Simulation summary

We ran DFT (PBEsol) on the zirconium tungsten carbide ZrWC (No. 156) and found that its unit-cell edge length a is 3.116 Å and its c is 5.041 Å.
When a TaNbCS(0 1 0) slab (No. 44) (film 6.3 angstroms in thickness) is calculated with MACE-MPA-0 (machine-learned potential), the E_surf is 1.5 J/m².
When oxygen substituting for boron (O_B) in AlB2-type zirconium diboride (substituted fraction x = 1/16) is calculated with DFT (PBE), the energy of substitution is 1.5 eV.
When the tantalum niobium vanadium nitride Ta₃Nb₄VN₈ (No. 8) is calculated with MACE-MPA-0 (machine-learned potential), the formation energy per atom is -1.0 eV atom⁻¹.
When Al3Ga2P4Sb (Cm) is calculated with PET-MAD-S 1.6 (machine-learned potential), the polycrystalline shear modulus in the Voigt-Reuss-Hill approximation is 42.40 GPa, the E_VRH is 106.2 GPa, the highest phonon frequency at q = 0 for the cell used in the calculation is 436.2 cm^-1 and the energy relative to the composition-weighted average of Ga₅P₄Sb and Al₅P₄Sb in their Imm2 forms is 7.753 meV per atom.
When the (100) surface of Na3In (I4/mmm) (4.8 Å film) is calculated with DFT (PBEsol), the calculated energy gap is 0.0 eV.
We ran HSE06@PBE on the (11-20) surface of BaHgO2 (R-3m) (8.4 Å film) and found that its E_vac − E_CBM is 1.7 eV.
When a zinc-blende SiGe(1 1 0) slab (H-terminated 9.8 Å slab) is calculated with DFT (PBEsol), the ionization energy is 4.5 eV.